First-principles data

HSE predicts that a scandium-for-vanadium substitution (Sc_V) (next to 4 Se and 2 Te) in Mo2V2Se7Te (Cm) (1 in 4) (remark: doubtful: it includes the strain energy of another functional's geometry) has a substitution energy of -0.5 eV.
GGA-PBEsol predicts that HgZn3STe3 (Amm2) has an average volume per atom of 27 Å^3/atom.
MS1 gives TiNb4Ge3(101) surface (I4/mcm) (11.2 Å film) a DOS near EF (about ±0.2 eV) of 0.631 states/eV per atom.
r²SCAN gives Co3ZnC (R-3m) a lattice parameter a of 5.317 Å and a unit-cell parameter c of 6.514 Å.
DD-RSH-CAM gives a neutral Au vacancy in CsAuCdSe2 (C2/m) (30-atom cell) a computed HOMO-LUMO energy gap ΔEHL of 0.000 eV and a maximum atom-resolved spin moment of 0.295 μ_B.
MS-PBEl predicts that Sr3Rh4Zn2 (C2/m) has a DOS near EF (about ±0.2 eV) of 0.827 states/eV per atom.
DFT-LDA gives Ag2SiSe3(010) surface (Cmc21) (10.8 Å film) a computed minimum direct energy gap of 1.108 eV.
r²SCAN predicts that TaNb3Au2 (Imma) has a DOS near EF (about ±0.4 eV) of 0.722 states/eV per atom and an excess enthalpy over a mechanical mixture of P4/nmm Nb2Au and P4/nmm Ta2Au of 1.805 meV/atom.
HSE gives SrGaTaO5 (C2/c) an average volume per atom of 14 Å^3/atom.
r²SCAN predicts that a gallium-for-aluminum substitution (GaAl) (13-fold site) in Co3CuAl4 (P4/mmm) (1 in 16) has a substitution energy of 0.6 eV.
r²SCAN gives lanthanum diselenide (Immm) an average volume per atom of 30 Å^3/atom.
HISS predicts that the (110) surface of FeRh2Al3 (P4/mmm) (4.1 Å film) (remark: doubtful: it includes the strain energy of another functional's geometry) has a surface formation energy of 1.8 J/m2.
DFT-LDA predicts that Al3PAs2(100) surface (I-4m2) (4.0 Å film) has an electron affinity of 4.0 eV.
HSE06+D3(BJ) gives TeAsI (C2/m) a computed largest eigenvalue gap in the neighborhood of the Fermi level of 0.957 eV and a computed HOMO-LUMO energy gap ΔEHL of 0.957 eV.
mBEEF gives In3Al2As3Sb2 (Imm2) (remark: doubtful: it includes the strain energy of another functional's geometry) a formation energy of -0.3 eV per atom.
r²SCAN predicts that Au6In2Sn (C2/m) has a DOS near EF (about ±0.2 eV) of 0.291 states/eV per atom.
PET-OMat-S (machine-learned potential) predicts that Ta4InC3 (P63/mmc) has a stiffness matrix element C44 of 136.8 GPa and a Poisson's ratio (Voigt–Reuss–Hill average) of 0.253.
HSE predicts that a neutral palladium-site vacancy (VPd) (next to 2 Fe and 10 Pd) in FePd7 (I4/mmm) (32-atom cell) has a DOS near EF (about ±0.4 eV) of 0.454 states/eV per atom, a spin polarization near the Fermi level of -48.73 %, a total magnetization of the cell of 23.92 μ_B and a maximum atom-resolved spin moment of 3.835 μ_B.
PBEsol+DMFT predicts that a neutral oxygen-site vacancy (VO) (site 1 of 3) in CaCoS2O8 (C2/m) (36-atom cell) has a maximum dynamically screened moment of a d shell in the paramagnetic state of 2.890 μ_B and a largest instantaneous d-shell magnetic moment of 2.910 μ_B.
MS-PBEl predicts that Zr2Ta3Ge4 (P21/c) has a DOS near EF (about ±0.4 eV) of 0.359 states/eV per atom.
r²SCAN predicts that CaSnN2 (R-3m) has a lattice parameter a of 3.314 Å, a unit-cell parameter c of 16.57 Å, a ρ of 5.902 g/cm^3, a mean nearest-neighbor separation of 2.312 Å and a shortest interatomic distance of 2.259 Å.
rVV10 predicts that a freestanding sheet of CrMn3Te8 (R-3m) (1 layer) has a WF of 4.9 eV.
MACE-MPA-0 (machine-learned potential) gives HgP2 (P63/mmc) a minimum optical phonon frequency ω_min at the Γ point (imaginary modes negative) of 12.03 cm-1.
TPSS predicts that TiIrAl5 (P4/mmm) has a DOS near EF (about ±0.4 eV) of 0.434 states/eV per atom.
MS-B86bl gives Heusler Ni2CuSb(110) surface (4.2 Å film) a WF of 4.4 eV.
PBE0 gives SnGe7Se8 (Cm) a computed energy gap of 2.1 eV.
r²SCAN gives Pd4Zn2GaSn (P4/mmm) a lattice parameter a of 4.319 Å and a unit-cell parameter c of 6.458 Å.
HSEsol predicts that B2 ScAu(110) surface (9.5 Å film) (remark: doubtful: it includes the strain energy of another functional's geometry) has a surface formation energy of 1.3 J/m2.
HSE gives Cl substituting for S (site 1 of 2) in InPS2Se2 (P1) (1 in 12) a computed largest eigenvalue gap in the neighborhood of the Fermi level of 1.397 eV, a computed HOMO-LUMO energy gap ΔEHL of 1.397 eV, a total magnetization of the cell of 1 μ_B and a maximum atom-resolved spin moment of 0.245 μ_B.
PBEsol+SOC predicts that Sb2VO5 (P-1) has a maximum atom-resolved spin moment of 0.874 μ_B and a magnitude of the largest atomic orbital magnetic moment of 0.009 μ_B.
GGA-PBEsol predicts that La2CrNiO6 (R-3) has an average volume per atom of 11 Å^3/atom.
GGA-PBEsol predicts that CrIr2 (Cmcm) has an average volume per atom of 13 Å^3/atom.